Calculated properties

When an interstitial Cu atom (Cu_{i}) in quartz (SiO2) (#154) (charge +2, spin 1/2, about C1 symmetry, nucleus: O with 2 Si at 1.65 to 1.67 Å and 1 Cu at 2.26 Å, 2.26 Å from the atom with the most spin) is calculated with DD-PBE0 on HSE06 geometries, the isotropic ¹⁷O hyperfine coupling a is -17.6 MHz, the axial ¹⁷O hyperfine coupling b (A∥ = a + 2b) is -4.91 MHz and the net spin on the atom (in its Voronoi cell) is 0.022 electrons.

When an interstitial Ti atom (Ti_{i}) in monoclinic HfO2 (#14) (charge -1, spin 1/2, about C1 symmetry, nucleus: O with 4 Hf at 2.12 to 2.24 Å, 4.53 Å from the atom with the most spin) is calculated with r²SCAN on HSE06 geometries (remark: in a test radical the isotropic part was over 25% off the all-electron value), the isotropic ¹⁷O hyperfine coupling a is -5.88 MHz and the axial ¹⁷O hyperfine coupling b (A∥ = a + 2b) is -1.53 MHz.